{"compound": "amorphous InZnO_x (In/Zn = 1/5)", "system": "Zn atom (bonded to 4 O; 3.07 Å from the defect) at an O vacancy (charge +2; the missing O was bonded to 4 Zn; nearest metals Zn at 1.9 Å, Zn at 2.3 Å, Zn at 2.3 Å, Zn at 2.6 Å and Zn at 3.1 Å)", "method": "LAK on r2SCAN geometries", "remark": "such values missed their lab check; a learned potential made the glass", "⁶⁷Zn NMR quadrupolar coupling parameter C_Q [MHz]": 21.2}
{"compound": "amorphous phase of In-Ga-Zn-O with 2:1:3 cation stoichiometry", "system": "Zn atom (bonded to 4 O; 3.95 Å from the defect) at interstitial H (charge -1; as H on metal; nearest metals In at 1.7 Å, Ga at 2.6 Å, Zn at 2.7 Å, Ga at 2.8 Å and Zn at 3.1 Å)", "method": "DFT (r2SCAN)", "remark": "such values missed their lab check; a learned potential made the glass; usually not the lowest form at this charge; includes a lasting rearrangement of the glass", "⁶⁷Zn NMR quadrupolar coupling parameter C_Q [MHz]": 24.3, "η (EFG)": 0.74}
{"compound": "amorphous InZnO_x (In/Zn = 1/1)", "system": "Zn atom (bonded to 4 O at 1.95 to 2.04 Å), melt-quench model no. 4, without defects", "method": "r2SCAN with semicore states", "remark": "such values missed their lab check; a learned potential made the glass", "⁶⁷Zn NMR quadrupolar coupling parameter C_Q [MHz]": 29.0}
{"compound": "amorphous GaZnO_x (Ga/Zn = 2/1)", "system": "Zn atom (bonded to 4 O at 1.93 to 2.06 Å), melt-quench model no. 1, without defects", "method": "LAK on r2SCAN geometries", "remark": "such values missed their lab check; a learned potential made the glass", "⁶⁷Zn NMR quadrupolar coupling parameter C_Q [MHz]": 16.1}
{"compound": "amorphous In-Ga-Zn oxide (In:Ga:Zn = 5:1:3)", "system": "Zn atom (bonded to 4 O at 1.96 to 2.13 Å), defect-free, quenched sample 1", "method": "LAK on r2SCAN geometries", "remark": "such values missed their lab check; a learned potential made the glass; the sign means little, as η is near 1", "⁶⁷Zn NMR quadrupolar coupling parameter C_Q [MHz]": 16.0}
{"compound": "underdense amorphous InGaZnO4 of density 5.24 g/cm³", "system": "Zn atom (bonded to 4 O; 3.74 Å from the defect) at an O vacancy (charge 0; the missing O was bonded to 1 In, 2 Ga and 1 Zn; nearest metals Zn at 1.7 Å, Ga at 1.8 Å, Ga at 1.9 Å, In at 2.5 Å and Zn at 3.7 Å)", "method": "HSE06 on r2SCAN geometries", "remark": "such values missed their lab check; a learned potential made the glass", "⁶⁷Zn NMR quadrupolar coupling parameter C_Q [MHz]": 23.3}
{"compound": "amorphous InZnO_x (In/Zn = 1/3)", "system": "Zn atom (bonded to 4 O; 2.88 Å from the defect) at interstitial H (charge -1; as H on metal; nearest metals Zn at 1.7 Å, Zn at 1.7 Å, Zn at 2.9 Å, In at 2.9 Å and Zn at 3.1 Å)", "method": "HSE06 on r2SCAN geometries", "remark": "such values missed their lab check; a learned potential made the glass; usually not the lowest form at this charge", "⁶⁷Zn NMR quadrupolar coupling parameter C_Q [MHz]": -20.3}
{"compound": "amorphous phase of In-Ga-Zn-O with 1:1:4 cation stoichiometry", "system": "Zn atom (bonded to 4 O; 3.31 Å from the defect) at an O vacancy holding one H (charge -1; as H on metal; the missing O was bonded to 1 Ga and 2 Zn; nearest metals Zn at 1.6 Å, Zn at 1.7 Å, Zn at 2.1 Å, Zn at 2.2 Å and Zn at 3.3 Å)", "method": "LAK on r2SCAN geometries", "remark": "such values missed their lab check; a learned potential made the glass; it may ionize in a larger cell; metals trap two of the electrons, and in HSE06 such forms are almost never as stable as charge +1; includes a lasting rearrangement of the glass", "⁶⁷Zn NMR quadrupolar coupling parameter C_Q [MHz]": 21.3}
{"compound": "amorphous phase of In-Ga-Zn-O with 2:1:2 cation stoichiometry", "system": "Zn atom (bonded to 4 O; 3.13 Å from the defect) at an O vacancy (charge +2; the missing O was bonded to 3 In; nearest metals In at 2.2 Å, In at 2.9 Å, In at 3.0 Å, Zn at 3.1 Å and Ga at 3.6 Å)", "method": "LAK on r2SCAN geometries", "remark": "such values missed their lab check; a learned potential made the glass", "⁶⁷Zn NMR quadrupolar coupling parameter C_Q [MHz]": -39.7}
{"compound": "amorphous In-Ga-Zn oxide (In:Ga:Zn = 1:1:2)", "system": "Zn atom (bonded to 4 O; 3.44 Å from the defect) at an O vacancy (charge 0; the missing O was bonded to 2 Ga and 1 Zn; nearest metals Ga at 1.5 Å, Ga at 1.8 Å, Ga at 3.2 Å, Zn at 3.3 Å and Zn at 3.4 Å)", "method": "HSE06 on r2SCAN geometries", "remark": "such values missed their lab check; a learned potential made the glass; includes a lasting rearrangement of the glass", "⁶⁷Zn NMR quadrupolar coupling parameter C_Q [MHz]": -18.6}
{"compound": "amorphous GaZnO_x (Ga/Zn = 1/2)", "system": "Zn atom (bonded to 4 O and 1 H; to 5 O without the defect; 1.85 Å from the defect) at an O vacancy holding one H (charge +1; as H on metal; the missing O was bonded to 2 Ga and 1 Zn; nearest metals Ga at 1.8 Å, Zn at 1.9 Å, Zn at 2.5 Å, Ga at 3.2 Å and Zn at 3.6 Å)", "method": "HSE06 on r2SCAN geometries", "remark": "such values missed their lab check; a learned potential made the glass; includes a lasting rearrangement of the glass; the sign means little, as η is near 1", "⁶⁷Zn NMR quadrupolar coupling parameter C_Q [MHz]": -23.1}
{"compound": "amorphous phase of In-Ga-Zn-O with 2:2:1 cation stoichiometry", "system": "Zn atom (bonded to 4 O at 1.93 to 2.11 Å), melt-quench model no. 6, without defects", "method": "DFT (r2SCAN)", "remark": "such values missed their lab check; a learned potential made the glass", "⁶⁷Zn NMR quadrupolar coupling parameter C_Q [MHz]": 25.5, "η (EFG)": 0.68}